Q: What does r²SCAN+rVV10 give for Cl adatom on freestanding monolayer MoSe2 (0.66 adsorbates per nm²)?
A: The shortest bond from adsorbate Cl to surface Se is 2.53 Å.